Simulation summary

- orthorhombic AgTaTeO₆ in Pna2₁: DFT (r2SCAN) net spin moment 0.00 μB per atom